Simulation summary

At the harmonic transition-state theory on rev-vdW-DF2 level, HCN* dissociation to CH* + N* at the (10-15) surface of ruthenium (remark: this method missed its lab check on barriers) shows a log10 of the forward rate constant in s⁻¹ (200 °C) of 4.0, a log10 of the forward rate constant in s⁻¹ (300 °C) of 5.6, a log10 of the forward rate constant in s⁻¹ (400 °C) of 6.7, a log10 of the backward rate constant in s⁻¹ (300 °C, per site at unit coverages) of 1.4 and a log10 of the reaction probability per collision from the gas (300 °C) of 0.0.

According to transition-state theory on rev-vdW-DF2//r2SCAN+rVV10, the reaction O-[C3H9Si]* + Ru(EtCp)2 → O-Ru(EtCp)* + [C3H9Si]EtCp (Ru(EtCp)2 = bis(ethylcyclopentadienyl)ruthenium) at a full inhibitor layer of (dimethylamino)trimethylsilane (bound by SiMe3(NMe2) + H* → SiC3H9* + C2H7N; 3.4 per nm²), less one molecule per cell, on amorphous InGaZnO4 with 6.9 OH per nm² (1.16 nm² cell, gas at 10 Pa) (remark: not checked against measurements; from a constrained structure, not a true saddle; one patch of a glass that a learned potential made; the slab has a lower form; with estimated vibrations) has a log10 of the rate constant of the reaction from the adsorbed state in s⁻¹ (250 °C) of -41.7.

According to HSE06, the (O_{N} + Vac_{N}) complex in β-Si3N4 (charge +1, spin 1/2, on the N site with 3 Si at a mean 1.73 Å and the N site with 3 Si at a mean 1.74 Å, about Cs symmetry, nucleus: Si with 2 N at 1.76 Å, with the most spin) (remark: this charge is never the stable one; the isotropic part lacks core polarization) has a principal ²⁹Si hyperfine value (smallest in size) of 1.00 MHz, a principal ²⁹Si hyperfine value (middle in size) of 93.1 MHz and a principal ²⁹Si hyperfine value (largest in size) of 99.2 MHz.

According to PBEsol (partly with r2SCAN force constants) + T-matrix and Boltzmann transport, O_{Ge} in diamond-cubic Ge (charge state -2, O relaxed off-center, resembling an interstitial–vacancy pair, free-carrier scattering neglected) (remark: the same calculation in r2SCAN missed its lab check on dopants that give free carriers; rough, as it's largely extrapolated to long waves; rough, as its electronic state depends on the k-points; the host's gap nearly or wholly closes in this functional; rough, as it relaxed to another structure than r2SCAN's; that move may be an artifact of one k-point; rough, as its distortion may be an artifact of one k-point) has a lattice thermal conductivity at 300 K (1e21 defects/cm³) of 5.34 W/(m K).

According to PBEsol (partly with r2SCAN force constants) + T-matrix and Boltzmann transport, As_{Ga} in zinc-blende GaP (space group F-43m) (1E20 defects/cc, defect charge +2, free-carrier scattering off) (remark: the same calculation in r2SCAN missed its lab check on dopants that give free carriers; the defect's scattering is probably a little low) has a lattice thermal conductivity at 300 K (free paths limited by boundaries to 20 nm) of 7.03 W/(m K), a lattice thermal conductivity at 300 K (free paths limited by boundaries to 100 nm) of 17.3 W/(m K) and a lattice thermal conductivity at 300 K (free paths limited by boundaries to 1000 nm) of 42.1 W/(m K).

According to r2SCAN+rVV10, Hf0.5Zr0.5O2:Ca (Pca2₁, 3.12% cation-site substitution, 1.56% of O sites vacant for charge balance) ((001)-oriented film at -3% biaxial strain, single Zr16Hf15CaO63 special quasirandom structure) has a mean Bader charge of Ca of 1.57 e, a mean Bader charge of Hf of 2.72 e, a mean Bader charge of Zr of 2.68 e and a mean Bader charge of O of -1.35 e.

According to PBEsol (partly with r2SCAN force constants) + T-matrix and Boltzmann transport, As_{O} in MgO (space group Fm-3m) (1E20 defects/cc, defect charge -1, free-carrier scattering off) (remark: the same calculation in r2SCAN missed its lab check on dopants that give free carriers) has a mean phonon-defect scattering rate from the mass change alone (2 THz) of 0.70 ns⁻¹, a mean phonon-defect scattering rate from the mass change alone (3 THz) of 5.0 ns⁻¹, a mean phonon-defect scattering rate from the mass change alone (4 THz) of 30 ns⁻¹, a mean phonon-defect scattering rate from the mass change alone (6 THz) of 160 ns⁻¹, a mean phonon-defect scattering rate from the mass change alone (8 THz) of 27 ns⁻¹ and a mean phonon-defect scattering rate from the mass change alone (12 THz) of 20 ns⁻¹.

According to HSE06 at r2SCAN's lattice, the (C_{Si} + N_{O}) complex in α-quartz SiO2 (charge 0, C1 symmetry, local vibrational mode: the highest of 4, in a phonon gap) (remark: its lab check passed, but had no case like this) has a harmonic wavenumber of 1041 cm-1.

At the r2SCAN level, W (space group Im-3m) (sheared along [-1-11] on (112) with all other stress components relaxed to a constant 2 GPa hydrostatic tension, stress and strain in excess of their hydrostatic values) shows a strain enthalpy (at 1.4% shear strain) of 1.7 meV/atom, a strain enthalpy (at 3.5% shear strain) of 10.2 meV/atom, a strain enthalpy (at 7% shear strain) of 39.4 meV/atom, a strain enthalpy (at 10.5% shear strain) of 84.9 meV/atom, a strain enthalpy (at 14% shear strain) of 143.0 meV/atom and a strain enthalpy (at 17.5% shear strain) of 208.2 meV/atom.

At the rev-vdW-DF2//r2SCAN+rVV10 level, the etch reaction AlF3(s) + CH3SH(g) → AlF2(SCH3)(g) + HF(g) of AlF3 bulk (space group R-3c) (remark: only r2SCAN+rVV10 has a lab check's verdict) shows an overall reaction energy per atom removed of 3.53 eV.

At the HSE06 level, an N dangling bond bonded to two Si and one Ga, close to the interface of Si3N4 on polar GaN faces (1.4 Å inside the a-Si3N4 layer, measured from interface 1 with the Ga-face (0001) of GaN) (remark: one site in one model) shows a net spin moment (charge state 0) of 1 μB, a length of the N atom's shortest bond, to Si (charge state 0) of 1.778 Å, an intrinsic atomic orbital (IAO) charge of the N atom (charge state 0) of -0.68 e and a largest Hirshfeld spin of one atom, on N (charge state 0) of 0.66 μB.

At the HSE06-D3(BJ)//r2SCAN+rVV10 level, the ligand transfer F* + BCl3 → Cl* + BFCl2, which hands Cl to a top Ga atom (originally bonded to 5 F) on GaF3(01-12), fivefold site (surface area of 2.01 nm² per cell) (remark: not checked against measurements; the ligand ends on another atom) shows a reaction energy (from the separated reactants to the separated products) of -0.85 eV and a desorption energy of the gaseous product of 0.02 eV.

At the HSE06 + Boltzmann transport with a constant mean free path level, In2Ca2SrGe (space group Cmcm) (crystal structure from r²SCAN, cell edges a, b, c in order of increasing length) (remark: the same calculation in r2SCAN missed its lab check; so anisotropic that a polycrystal's value can lie far from the mean) shows an apparent carrier density from the size of the mean Hall coefficient at 295 K of 0.446 ×10²² cm⁻³ and a Hall mobility at 295 K per nm of mean free path of 4.11 cm²/(V s).

At the ωB97X-D3(BJ) level, gaseous GaF3(py)⁻ (doublet, anion of: trifluoro(pyridine)gallium) shows a Ga-F distance (center to ligand) of 1.795 Å, a Ga-N distance of 1.908 Å, a smallest F-Ga-F angle of 108 degrees, a largest F-Ga-F angle of 112 degrees, a smallest F-Ga-N angle of 108 degrees and a largest F-Ga-N angle of 112 degrees.

According to ωB97M-V/SMD//B3LYP-D4, the second transition state in the aqueous cleavage of the Si-N bond of Si(OH)3-NHSiH3 (a cluster model of silicon nitride) by two HF (3 further explicit waters, etchant at 1 mol/L, its parts already together, associative path; at this point: Si-N breaks) has a Si-N Wiberg bond order (bond to the leaving group) of 0.14, an intrinsic atomic orbital charge on the central Si of 1.96 e and an intrinsic atomic orbital charge on the leaving N of -1.00 e.

At the PBEsol level, the band of the rock of SiH3 bonded to Si (2 modes per cell) at the reacting site after the step Si2H6(g) → Si2H5* + H* (at two bonded surface atoms (bare Ge and bare Ge)) on otherwise H-covered Si(110) (1.3 nm² cell) (remark: not checked against measurements; the product may have lower forms) shows an infrared intensity (per cell, field normal to the surface) of 7.2 km/mol.

According to ωB97M-V/SMD//B3LYP-D4 with no outer waters, [TiCl4(H2O)2] in aqueous solution (octahedral, spin multiplicity 1) has an intrinsic atomic orbital charge on Ti of 1.09 e, a mean intrinsic atomic orbital charge per Cl ligand of -0.37 e, a mean intrinsic atomic orbital charge per water ligand of 0.19 e and an intrinsic atomic orbital charge on the most positive H of 0.441 e.

At the CCSD(T)//ωB97X-D3(BJ) level, the removal of one fluorine atom from an isolated MoO2F2 molecule to leave MoO2F (remark: not checked against measurements; some of this molecule's thresholds have a large triples correction) shows a bond dissociation energy at 0 K of 5.60 eV.

At the PBEsol on r2SCAN+rVV10 geometries level, a slab model of the orthorhombic Pca21 HfO2 (100) surface (free-standing, 6 cation layers) (polar axis c, 1×2 cell, bare, doped with 1 Ti for Hf per 51 Å² cell, dopants in the second cation layer) (remark: not checked against measurements) shows a solution energy (taking up rutile TiO2 and giving off monoclinic HfO2) of -0.008 eV per Ti and a change on doping in the vacuum-level step (face near the dopants minus far face) of -0.02 eV.

At the r2SCAN-D4//ωB97X-D3(BJ) level, the gas-phase dissociative ionization e⁻ + Ti(OEt)4 → Ti(OEt)3 + OEt⁺ (rearranged) + 2 e⁻ (remark: not checked against measurements) shows a thermochemical threshold energy at 0 K of 10.50 eV.

At the B2GP-PLYP-D3(BJ)//ωB97X-D3(BJ) level, the gas-phase dissociation ZnEtBr → ZnBr + C2H5 (remark: not checked against measurements) shows a bond dissociation energy at 0 K of 2.83 eV.

According to rev-vdW-DF2, a bilayer of WSSe (Se-W-S from the bottom) on MoSSe (S-Mo-Se from the bottom) in AbA BaB stacking (sites lettered from the bottom, anions in capitals, strained to a common lattice) (remark: not checked against measurements) has an electrostatic potential step (vacuum above minus below) of 59.5 mV, an interlayer shear mode of rigid layers of 19.0 cm-1 and an interlayer breathing mode of rigid layers of 31.2 cm-1.

According to r2SCAN, a Zn atom (bonded to 3 O; to 4 O without the defect; 3.98 Å from the defect) at interstitial H (charge -1; as H on metal; nearest metals Ga at 1.8 Å, In at 1.8 Å, Zn at 2.5 Å, In at 2.8 Å and Ga at 2.8 Å) in amorphous In-Ga-Zn oxide (In:Ga:Zn = 4:2:3) (remark: such values missed their lab check; a learned potential made the glass; usually not the lowest form at this charge) has a quadrupole coupling C_Q of ⁶⁷Zn of 45.9 MHz and a field-gradient asymmetry η of 0.14.

At the transition-state theory on ωB97M-V//r2SCAN+rVV10 level, the reaction SiMe2(NMe2)2 → SiMe2(NMe2)* + NMe2* (SiMe2(NMe2)2 = bis(dimethylamino)dimethylsilane) on amorphous Ta2O5 with 4.7 OH per nm² (1.27 nm² cell, gas at 10 Pa) (remark: r2SCAN+rVV10 missed its lab check on sticking probabilities; one patch of a glass that a learned potential made; the product can fall back, so it assumes a further step that takes 1 s; the slab has a lower form; with estimated vibrations) shows a log10 of the net rate per site in s⁻¹, ignoring competing reactions (150 °C) of 2.0, a log10 of the net rate per site in s⁻¹, ignoring competing reactions (250 °C) of -0.8, a log10 of the net rate per site in s⁻¹, ignoring competing reactions (350 °C) of -3.1 and a log10 of the net rate per site in s⁻¹, ignoring competing reactions (450 °C) of -4.7.